DFT results

Calculations on LiCaAs (space group P63/mmc) with r2SCAN+rVV10 yield a mass per unit volume of 3.30 g/cm³, an energy above the convex hull of competing phases of 27 meV atom⁻¹ and an atomization energy per atom of 3.51 eV per atom. Calculations on Ti<sub>3</sub>InN (space group No. 221) with r2SCAN yield a mass per unit volume of 6.13 g/cm³, an atomization energy per atom of 5.22 eV per atom and a D(E<sub>F</sub>) of 0.43 per eV per atom. Experimentally, it has a density of 6.15 g/cm³ (cubic, X-ray density). With r2SCAN, we obtain for Nb<sub>3</sub>MnP<sub>4</sub> (space group No. 164) a mass per unit volume of 6.05 g/cm³, an energy above the convex hull of competing phases of 28 meV atom⁻¹, an atomization energy per atom of 5.45 eV per atom and a D(E<sub>F</sub>) of 0.38 per eV per atom. Calculations on Na<sub>4</sub>SiSe<sub>4</sub> (space group No. 114) with r2SCAN+rVV10 yield a bulk elastic modulus of 25 GPa.